r2SCAN run on C interstitial solute at the 70° (10 -6 -4 1)/(8 -6 -2 -9) asymmetric GB in hcp-Ru, site at rank 79 of 94 in descending stability according to a machine-learned interatomic potential, solute atoms per area 0.99 nm⁻² (remark: not checked against measurements) finished: segregation energy relative to the most stable bulk Ru site (negative = bound) = 0.06 eV